Simulation summary

With PBE0-D3(BJ), we obtain for the gas-phase reaction AuMe(C2Me2) → AuMe + butyne (C2Me2: 2-butyne, butyne: 2-butyne) an Au-C internuclear distance to the outgoing ligand in the undissociated reactant of 2.215 Å, a sum of Wiberg-Mayer bond orders to the leaving ligand of 0.51, a q_Bader(LG), reactant (LG = leaving group) of 0.13 e and a D_e (frozen fragment geometries) of 142 kJ/mol.